First-principles data

## NiCaC [P4_2/mmc, no. 131]
HSE06 results
remark: without LO-TO splitting
maximum zone-center phonon frequency (no LO-TO splitting): 821 cm^-1

## F [Fmmm, no. 69], pressurized to 2 GPa
r²SCAN+D3(BJ) results
remark: without LO-TO splitting
maximum zone-center phonon frequency (no LO-TO splitting): 1031 cm^-1